With rev-vdW-DF2, we obtain for an adlayer of NH on the Al termination of Ni2Al3(10-11) (supercell area of 1.21 nm²) (remark: not checked against measurements) a ΔEf per adsorbate at 0.8 nm^-2 vs. NH3(g) and H2(g), mean of -1.26 eV, a ΔEf per adsorbate at 2.5 nm^-2 vs. NH3(g) and H2(g), mean of -1.28 eV and a ΔEf per adsorbate at 4.1 nm^-2 vs. NH3(g) and H2(g), mean of -1.25 eV.
With r²SCAN+rVV10//rev-vdW-DF2, we obtain for Al(CH3)/η2-CuAl(001) (Al/Cu-terminated, b < c < a setting) (supercell area of 1.23 nm²) (remark: not checked against measurements) a mean energy of formation per adsorbate from Al(s), CH4(g) and H2(g) at 0.8 per nm² of 0.53 eV, a mean energy of formation per adsorbate from Al(s), CH4(g) and H2(g) at 5.7 per nm² of 0.00 eV, a mean energy of formation per adsorbate from Al(s), CH4(g) and H2(g) at 8.1 per nm² of 0.01 eV, a mean energy of formation per adsorbate from Al(s), CH4(g) and H2(g) at 8.9 per nm² of 0.19 eV, a mean energy of formation per adsorbate from Al(s), CH4(g) and H2(g) at 9.7 per nm² of 0.33 eV and a mean energy of formation per adsorbate from Al(s), CH4(g) and H2(g) at 10.6 per nm² of 0.46 eV.
With RPBE//rev-vdW-DF2, we obtain for CN* on Ir(100) (supercell area of 1.19 nm²) a ΔEf per adsorbate at θ = 0.8 nm⁻² (ref. CH4(g), NH3(g), H2(g)) of 2.25 eV, a ΔEf per adsorbate at θ = 3.4 nm⁻² (ref. CH4(g), NH3(g), H2(g)) of 2.29 eV, a ΔEf per adsorbate at θ = 5.0 nm⁻² (ref. CH4(g), NH3(g), H2(g)) of 2.42 eV, a ΔEf per adsorbate at θ = 6.7 nm⁻² (ref. CH4(g), NH3(g), H2(g)) of 2.60 eV, a ΔEf per adsorbate at θ = 7.6 nm⁻² (ref. CH4(g), NH3(g), H2(g)) of 2.74 eV and a ΔEf per adsorbate at θ = 8.4 nm⁻² (ref. CH4(g), NH3(g), H2(g)) of 2.85 eV.
Calculations on an adlayer of acac on Al/Ru-terminated RuAl(110) (1.01 nm² cell, acac: acetylacetonate) with optB88-vdW//rev-vdW-DF2 (remark: not checked against measurements; the surface itself rearranges) yield a ΔEf per adsorbate at θ = 4.9 nm⁻² (ref. CH4(g), H2O(g), H2(g)) of 4.56 eV.